Simulation summary

Compound, Symmetry, Theory, Result
tetragonal RuY2Zn, P4/mmm, DFT (r2SCAN), interband ε2 (3 eV) 9.6; interband ε2 (5 eV) 10
orthorhombic Ag6Al6Y, Immm, DFT (r2SCAN), interband ε2 (0.5 eV) 89; interband ε2 (0.75 eV) 79; interband ε2 (1 eV) 54; interband ε2 (1.25 eV) 39; interband ε2 (1.5 eV) 33; interband ε2 (2 eV) 28
Hf2N, Pnnm, DFT (r2SCAN), interband ε2 (0.5 eV) 17; interband ε2 (0.75 eV) 22; interband ε2 (1 eV) 25; interband ε2 (1.25 eV) 22; interband ε2 (1.5 eV) 19; interband ε2 (2 eV) 14
monoclinic Ag5Cu2Zn4, C2/m, DFT (r2SCAN), interband ε2 (0.5 eV) 85; interband ε2 (0.75 eV) 41; interband ε2 (1 eV) 25; interband ε2 (1.25 eV) 18; interband ε2 (1.5 eV) 14; interband ε2 (2 eV) 7.5
tetragonal LaRu2Sb2, P4/nmm, DFT (r2SCAN), interband ε2 (0.5 eV) 52; interband ε2 (0.75 eV) 40; interband ε2 (1 eV) 27; interband ε2 (1.25 eV) 20; interband ε2 (1.5 eV) 20; interband ε2 (2 eV) 16
hexagonal NiSn3Zr5, P6_3/mcm, DFT (r2SCAN), interband ε2 (3 eV) 14; interband ε2 (5 eV) 11
orthorhombic PPd5Zn2, Pbam, DFT (r2SCAN), interband ε2 (0.5 eV) 50; interband ε2 (0.75 eV) 59; interband ε2 (1 eV) 41; interband ε2 (1.25 eV) 32; interband ε2 (1.5 eV) 27; interband ε2 (2 eV) 20
orthorhombic Al5CaCu6, Fddd, DFT (r2SCAN), interband ε2 (3 eV) 15; interband ε2 (5 eV) 5.9